{"formula": "Mn₃Fe₂Co₂", "sg": "R3m, no. 160", "xc": "MACE-MPA-0 (machine-learned potential)", "volume [Å³/atom]": 11}
{"formula": "Ti₄AlSiC₂", "sg": "P-6m2, no. 187", "case": "hafnium atom occupying a titanium lattice site (site 1 of 2), 1 in 16", "xc": "HSE06", "substitution energy [eV]": 0.4}
{"formula": "BaAlP₂O₈", "sg": "P-3m1, no. 164", "case": "neutral hydrogen at an interstitial site, 36-atom cell", "xc": "WC", "density of states within about 0.4 eV of the Fermi level [states/eV per atom]": 0.415}
{"formula": "Pb₅CdS₆ (010) surface", "sg": "C2/m, no. 12", "case": "18.5 Å film", "xc": "HSE06", "computed band gap [eV]": 1.2}
{"formula": "HfZr₂STe₅", "sg": "Cm, no. 8", "case": "2D sheet, 1 layer", "xc": "HSE06+D3(BJ)", "remark": "doubtful: it includes the strain energy of another functional's geometry", "energy of formation [eV/atom]": -1.0}
{"formula": "Cu₂CoSnSe₄ (copper cobalt tin selenide)", "sg": "I-42m, no. 121", "case": "vanadium atom occupying a tin lattice site, 1 in 4", "xc": "r2SCAN+rVV10", "remark": "doubtful: the moment doesn't fit the electron count, so bands are partly filled on this k-mesh", "net spin moment of the cell [μB]": 1.208, "largest spin moment on one atom [μB]": 2.313}
{"formula": "Sr₃V₂O₈ (strontium orthovanadate)", "sg": "R-3m, no. 166", "case": "bismuth atom occupying a vanadium lattice site, 1 in 4", "xc": "optB86b-vdW", "remark": "doubtful: it includes the strain energy of another functional's geometry", "substitution energy [eV]": 8.2}
{"formula": "beta-tantalum heminitride", "xc": "SOGGA", "density of states within about 0.4 eV of the Fermi level [states/eV per atom]": 0.363}
{"formula": "FrICl₂ (11-20) surface", "sg": "R-3m, no. 166", "case": "9.5 Å film", "xc": "PET-MAD-S 1.6+D3(BJ) (machine-learned potential)", "surface energy [J/m2]": 0.3}
{"formula": "W₂Mo₃S₆Se₄", "sg": "Cm, no. 8", "case": "2D sheet, 2 layers", "xc": "rVV10", "mean electron mass [m_e]": 0.57}
{"formula": "TiIr2Ga", "sg": "I4/mmm", "case": "neutral B interstitial, 32-atom cell", "xc": "r2SCAN", "density of states within about 0.4 eV of the Fermi level [states/eV per atom]": 0.262}
{"formula": "In₃Ga₅P₂As₆", "sg": "P1, no. 1", "case": "lead atom occupying a gallium lattice site (site 1 of 5), 1 in 10", "xc": "LDA", "remark": "doubtful: it includes the strain energy of another functional's geometry", "substitution energy [eV]": 1.4}